r²SCAN+rVV10 run on α-cristobalite SiO2(101) with 4.9 single silanols per nm², surface O atom (bonded to H and Si, and to Mg of the adsorbate; level with the adsorbate-free surface's top heavy atom) beside the adsorbed product of the step O-H* + MgCp2 → O-Mg(C5H5)* + CpH, coverage 0.61 per nm² (remark: the product may have lower forms) finished: bond length d(O-H) = 0.96 Å, bond length d(O-Si) = 1.67 Å, interatomic distance of the O-Mg bond (substrate to adsorbate) = 2.09 Å
r²SCAN+rVV10 run on Al2O3 (amorphous, 7.2 surface OH per nm²), surface O atom (bonded to H and 3 Al; donating an H bond to O; 2.9 Å below the surface's top heavy atom) (remark: one small patch, and a learned potential made the glass; the surface is metastable, as it has a lower form) finished: bond length d(O-H) = 1.05 Å, O-Al bond length (min) = 1.82 Å, maximum O–Al bond length = 2.17 Å, H···O distance of the donated hydrogen bond = 1.47 Å
r²SCAN+rVV10 run on monoclinic HfO2(-111) hydroxylated to 2.3 bridged and 2.3 terminal OH groups/nm², O atom (in HHfI2O; bonded to H and Hf, and to Hf of the surface) of the adsorbed product of the step O-HfI3* + H2O → O-HfI2(OH)* + HI (earlier: HfI4 binds at O-H and loses I as HI), at a coverage of 0.76/nm² (remark: the product may have lower forms) finished: bond length d(O-H) = 0.97 Å, bond length d(O-Hf) = 2.13 Å, adsorbate–surface O–Hf bond length = 2.23 Å, height relative to the topmost heavy atom of the surface before adsorption = 0.1 Å